Simulation summary

optB88-vdW predicts that the Y2PdGe2 (100) surface (space group P4/mbm, no. 127) (13.5-Å-thick slab) (remark: doubtful: it includes the strain energy of another functional's geometry) has a surface formation energy of 1.29 J/m2.